DFT results

TASK on r2SCAN geometries run on Si3Ge (P-4m2) with a substitutional Al concentration of 7.5×10²⁰/cm³ (6.25% of Ge lattice sites), ordered alloy, neutral dopants in a periodic supercell, undoped r2SCAN lattice parameters, without SOC (remark: not checked against measurements) finished: hole–dopant scattering potential (rms matrix element × cell volume) for states 0.57 Å⁻¹ apart and 0.32 eV from the band edge = 83 eV Å³
r2SCAN meta-GGA run on SiGe (F-43m) with B on 0.926% of the Si sites (2.2×10²⁰ cm⁻³), ordered alloy, periodic array of neutral dopants, at the undoped r2SCAN lattice, no spin-orbit coupling (remark: not checked against measurements) finished: hole–dopant scattering potential (rms matrix element × cell volume) for states 0.38 Å⁻¹ apart and 0.14 eV from the band edge = 43 eV Å³
LAK on r2SCAN+rVV10 geometries run on 2H-WS2 (P63/mmc) with As on 2.08% of the S sites (7.7×10²⁰ cm⁻³), bulk layered crystal, periodic array of neutral dopants, at the undoped r2SCAN+rVV10 lattice, no spin-orbit coupling (remark: not checked against measurements) finished: hole–dopant scattering potential (rms matrix element × cell volume) for states 0.66 Å⁻¹ apart and 0.67 eV from the band edge = 44 eV Å³
r2SCAN meta-GGA run on F-43m GaAs containing 8.1×10²⁰ cm⁻³ of C_As defects (3.7% of As sites), regularly spaced neutral dopants, constrained to the pristine r2SCAN cell, no SO coupling (remark: not checked against measurements) finished: hole–dopant scattering potential (rms matrix element × cell volume) for states 0.64 Å⁻¹ apart and 0.34 eV from the band edge = 12 eV Å³
TASK on r2SCAN+rVV10 geometries run on 2H-WS2 (P63/mmc) with Ta on 3.12% of the W sites (5.7×10²⁰ cm⁻³), bulk layered crystal, periodic array of neutral dopants, at the undoped r2SCAN+rVV10 lattice, no spin-orbit coupling (remark: not checked against measurements) finished: hole–dopant scattering potential (rms matrix element × cell volume) for states 0.57 Å⁻¹ apart and 0.52 eV from the band edge = 100 eV Å³
HSE06 on r2SCAN geometries run on F-43m InAs containing 6.6×10²⁰ cm⁻³ of C_As defects (3.7% of As sites), neutral dopant repeated periodically, cell clamped at the dopant-free r2SCAN+rVV10 lattice, SO coupling ignored (remark: not checked against measurements) finished: hole–dopant scattering potential (rms matrix element × cell volume) for states 0.60 Å⁻¹ apart and 0.28 eV from the band edge = 5 eV Å³
HSE06 on r2SCAN+rVV10 geometries run on hexagonal 2H-MoS2 (P63/mmc) with S sites 2.08% occupied by P (7.7×10²⁰ dopants/cm³), bulk layered material, ordered neutral dopants, lattice constants fixed at pristine r2SCAN+rVV10 values, SOC neglected (remark: not checked against measurements) finished: hole–dopant scattering potential (rms matrix element × cell volume) for states 0.66 Å⁻¹ apart and 0.62 eV from the band edge = 130 eV Å³
r2SCAN meta-GGA run on Si3Ge (P-4m2) with In on 0.694% of the Si sites (2.5×10²⁰ cm⁻³), ordered alloy, periodic array of neutral dopants, site beside 2 Si and 2 Ge, at the undoped r2SCAN lattice, site symmetry mm2, no spin-orbit coupling (remark: not checked against measurements; another form is close in energy, and other methods may prefer it) finished: hole–dopant scattering potential (rms matrix element × cell volume) for states 0.40 Å⁻¹ apart and 0.08 eV from the band edge = 300 eV Å³
TASK on r2SCAN geometries run on Be-doped GaN (P63mc, 2.78% of Ga sites substituted, 1.2×10²¹ cm⁻³), regularly spaced neutral dopants, constrained to the pristine r2SCAN cell, no SO coupling (remark: not checked against measurements) finished: hole–dopant scattering potential (rms matrix element × cell volume) for states 0.61 Å⁻¹ apart and 0.17 eV from the band edge = 25 eV Å³
r2SCAN meta-GGA run on Ge (Fd-3m) with Al on 1.56% of the Ge sites (6.8×10²⁰ cm⁻³), periodic array of neutral dopants, at the undoped r2SCAN lattice, no spin-orbit coupling, conduction band edge taken at L (remark: not checked against measurements) finished: hole–dopant scattering potential (rms matrix element × cell volume) for states 0.55 Å⁻¹ apart and 0.38 eV from the band edge = 46 eV Å³
r2SCAN meta-GGA run on 4H-SiC:Al (P63mc, 1.56% of Si sites, [Al] = 7.6×10²⁰ cm⁻³), ordered neutral h-site dopants, 4 C neighbors, undoped-host lattice (r2SCAN), site sym. 3m, w/o SOC (remark: not checked against measurements; another form is close in energy, and other methods may prefer it) finished: hole–dopant scattering potential (rms matrix element × cell volume) for states 0.59 Å⁻¹ apart and 0.14 eV from the band edge = 77 eV Å³
HSE06 on r2SCAN geometries run on crystalline SiGe (F-43m) containing 6.25 Tl_Si impurities per hundred Si sites (1.5×10²¹ cm⁻³), ordered alloy, neutral dopants in a periodic supercell, undoped r2SCAN lattice parameters, without SOC (remark: not checked against measurements) finished: hole–dopant scattering potential (rms matrix element × cell volume) for states 0.80 Å⁻¹ apart and 0.36 eV from the band edge = 170 eV Å³
LAK on r2SCAN geometries run on Si3Ge (P-4m2) with B on 2.08% of the Ge sites (2.5×10²⁰ cm⁻³), ordered alloy, periodic array of neutral dopants, at the undoped r2SCAN lattice, no spin-orbit coupling (remark: not checked against measurements) finished: hole–dopant scattering potential (rms matrix element × cell volume) for states 0.40 Å⁻¹ apart and 0.08 eV from the band edge = 62 eV Å³
LAK on r2SCAN geometries run on P63mc 4H-SiC with 2.78% Al occupancy of the Si sublattice (1.3×10²¹ cm⁻³), ordered neutral h-site dopants, 4 C neighbors, undoped-host lattice (r2SCAN), site sym. 3m, w/o SOC (remark: not checked against measurements; another form is close in energy, and other methods may prefer it) finished: hole–dopant scattering potential (rms matrix element × cell volume) for states 0.79 Å⁻¹ apart and 0.27 eV from the band edge = 70 eV Å³
TASK on r2SCAN geometries run on GaAs (F-43m) with Zn on 1.56% of the Ga sites (3.4×10²⁰ cm⁻³), periodic array of neutral dopants, at the undoped r2SCAN lattice, no spin-orbit coupling (remark: not checked against measurements) finished: hole–dopant scattering potential (rms matrix element × cell volume) for states 0.48 Å⁻¹ apart and 0.20 eV from the band edge = 45 eV Å³
TASK on r2SCAN+rVV10 geometries run on hexagonal 2H-WS2 (P63/mmc) with S sites 2.08% occupied by P (7.7×10²⁰ dopants/cm³), bulk layered material, ordered neutral dopants, lattice constants fixed at pristine r2SCAN+rVV10 values, SOC neglected (remark: not checked against measurements) finished: hole–dopant scattering potential (rms matrix element × cell volume) for states 0.66 Å⁻¹ apart and 0.67 eV from the band edge = 110 eV Å³